First-principles data

PET-OMat-S (machine-learned potential) gives the (0 1 0) face of Ni3Cu [C2/m] (t_film = 3.7 Å) a specific surface energy of 2.3 J/m^2. SCAN+rVV10 gives the (11-20) face of PdSnSe2 [R-3m] (t_film = 3.9 Å) (remark: doubtful: it includes the strain energy of another functional's geometry) a specific surface energy of 0.4 J/m^2. DFT (r2SCAN) predicts that the (110) surface of ZrRhAs [F-43m] (6.4 Å film) has a specific surface energy of 1.8 J/m^2. DFT (PBEsol) gives a neutral Fe-on-Ge antisite defect in ordered Fe3Ge0.5Si0.5 [P4/mmm] (32 atoms per supercell) an average outward movement of the atoms coordinating the defect site of 0.003 Å and a maximum change in position of a host atom of 0.025 Å.